DFT results

silicon-rich hydrogenated amorphous silicon nitride (SiN:H) with 13% H (modelled as Si52N56H16), reaction Si-H + HCl → Si-Cl + H2 of one molecule with one Si-H bond, at one 1.5 Å bond picked for a low transition state and for a low product, with the attacked Si bonded to 1 H, 2 N and 1 Si, and the leaving H to 1 Si, in the product; r2SCAN+rVV10 (remark: the glass is a bond-switching model); Si(attacked)–Cl(molecule) distance: 2.11 Å